- Ti3RhCo8 (P2/m): GGA-PBEsol elastic Debye temperature 532.7 K